First-principles data

We ran LDA on a substitutional Al impurity at the Si site (Al_Si) (site 2 of 2) in orthorhombic GeSi3O8 in Cmmm (1 in 6) (remark: doubtful: it includes the strain energy of another functional's geometry) and found that its substitution energy is 1.18 eV. When a (110) slab of tetragonal Na3Cl2Br in I4/mmm (11.4 Å film) is calculated with r2SCAN+D3(BJ) (remark: doubtful: it includes the strain energy of another functional's geometry), the E_surf is 0.27 J m⁻². We ran PBE on the neutral O interstitial (O_i) in trigonal WMo3N4 in P-3m1 (32-atom cell, from the pure elements) (remark: doubtful: it includes the strain energy of another functional's geometry) and found that its defect formation energy is 4.64 eV. We ran PBE on the (010) surface of HfPtSi2 in Pmn21 (22.8 Å film) and found that its WF is 3.74 eV. We ran PBEsol on the (100) surface of Pt3Pd2 in C2/m (12.0 Å film) and found that its N(E) within ~0.2 eV of E_F is 1.788 states/eV per atom. When the (0001) surface of C40 NbSi2 in P6222 (8.8 Å film) is calculated with r2SCAN, the WF is 3.98 eV. Experimentally, NbSi2 (P6222) has a work function of 4.2 eV. We ran PBE+D3(BJ) on Hf2ZrS4Se2 in C2/m and found that its volume per atom is 22.5 Å³/atom. We ran r2SCAN+rVV10 on a substitutional F impurity at the O site (F_O) (next to 2 Zr) in monoclinic PZT 50/50 in Pm (1 in 18) (remark: doubtful: it includes the strain energy of another functional's geometry) and found that its substitution energy is -0.10 eV.